Simulation summary

Compound & Symmetry & Case & Functional & Remark & Result \\
\hline
lithium gold telluride Li3AuTe2 & I4132, #214 & - & SevenNet-0 (machine-learned potential) & - & enthalpy of formation -0.78 eV/atom \\
Sc4RuCo & P4/mmm & - & PBEsol+SOC & - & total magnetic moment per atom 0.10 μ_B/atom \\
Sn6Ge5Si5 & P3m1 & -1% biaxial strain in the (0001) plane & SOGGA & - & strain energy 2.497 meV per atom; average of the two in-plane principal stresses (tension taken as positive) -1.449 GPa \\
ordered Y$_{3}$Au$_{2}$Al$_{0.5}$Ga$_{0.5}$ & Pmmm, No. 47 & - & HSE06 & doubtful: it includes the strain energy of another functional's geometry & energy difference ΔE with respect to the I4/mmm ordered configuration -2.666 meV per atom \\
intermetallic CuTl$_{5}$ & P4/mmm, No. 123 & - & PBEsol & - & computed VBM–CBM gap 0.00 eV \\
NbAuIn & P63/mmc & on the lattice of NbAuAl & AM05 & - & computed VBM–CBM gap 0.00 eV \\
Pb$_{3}$CdSe$_{4}$ (lead cadmium selenide) & P4/mmm, No. 123 & - & MS-B86bl & - & electronic density of states near the Fermi level (within about 0.2 eV) 0.015 states/eV per atom \\
SnMoS$_{4}$ (tin molybdenum sulfide) & - & atomically thin sheet, +1.6% biaxial strain in its plane & HSE12s & - & computed VBM–CBM gap 0.22 eV \\
CdSrSSe & R3m, No. 160 & - & PBEsol & doubtful & hole effective mass m$_{h}$* harmonically averaged over directions 0.476 m_0 \\
ordered Ga$_{0.5}$Al$_{0.5}$Se$_{0.875}$S$_{0.125}$ & P3m1, No. 156 & - & PET-MAD-S 1.6+D3(BJ) (machine-learned potential) & - & atomic volume 24.2 A^3/atom \\
BiCu$_{2}$SbS$_{2}$F$_{4}$ & Amm2, No. 38 & - & HSE06 & - & optical absorption threshold at 10 per micron 3.528 eV; reflectance R at λ = 589 nm 17.45 %; refractive index at 589 nm 2.435; extinction coefficient at 589 nm 0.000; refractive index at 193 nm 2.270; extinction coefficient at 193 nm 1.070 \\
InAl2N2Sb & P3m1 & - & AM05 & doubtful: it includes the strain energy of another functional's geometry & enthalpy of formation -0.18 eV/atom \\
rosiaite (PbSb$_{2}$O$_{6}$) & - & -3% biaxial strain in the (0001) plane & r2SCAN & - & hole effective mass m$_{h}$* harmonically averaged over directions 0.633 m_0; strain energy 25.00 meV per atom; average of the two in-plane principal stresses (tension taken as positive) -9.062 GPa \\
Ga$_{5}$InP$_{2}$Sb$_{4}$ & P3m1, No. 156 & at 4 GPa & r2SCAN & - & atomic volume 25.3 A^3/atom \\
In$_{2}$B$_{3}$N$_{3}$P$_{2}$ & I$\bar{4}$m2, No. 119 & - & r2SCAN & - & ρ$_{calc}$ 4.638 g/cm3; avg. NN distance r$_{NN}$ 1.839 angstrom; lattice constant a 2.732 angstrom; lattice constant c 35.11 angstrom; average In-site bond length (2 nearest neighbors) 2.283 angstrom \\
MgCo$_{2}$BiO$_{6}$ (magnesium cobalt bismuth oxide) & R3, No. 146 & at 12 GPa & PET-OMat-S (machine-learned potential) & - & atomic volume 9.7 A^3/atom \\